Within DFT (r2SCAN), hcp Mg (P63/mmc) (remark: doubtful) is found to have an average band velocity magnitude at E_F of 9.240 10⁵ m/s.
L12 TiPd3 (Pm-3m, no. 221) (at the lattice parameters of TiZn3) was studied in PW91, where its average band velocity magnitude at E_F equals 2.467 10⁵ m/s.
AuIn2Sn (P-6m2, no. 187) was studied in vdW-DF-cx (remark: doubtful), where its average band velocity magnitude at E_F equals 10.35 10⁵ m/s.
Within DFT (r2SCAN), hcp zinc (remark: doubtful) is found to have an average band velocity magnitude at E_F of 15.27 10⁵ m/s.
CuAl2 (P-3m1) (on the lattice of NiAl2) was studied in RPBE (remark: doubtful), where its average band velocity magnitude at E_F equals 9.538 10⁵ m/s.
Within DFT-PBE, AsAlNSb (R3m, no. 160) (at the lattice parameters of InAlNSb) (remark: doubtful) is found to have an average band velocity magnitude at E_F of 5.873 10⁵ m/s.
L12 YIn3 (under an applied pressure of 8 GPa) was studied in DFT-PBEsol (remark: doubtful), where its average band velocity magnitude at E_F equals 6.683 10⁵ m/s.
trinickel silicide (Pm-3m, no. 221) was studied in DFT (r2SCAN), where its average band velocity magnitude at E_F equals 1.718 10⁵ m/s, its polarization-averaged intraband plasma energy equals 1.978 eV and its orientationally averaged ρλ figure of merit equals 22.67 10⁻¹⁶ Ω m².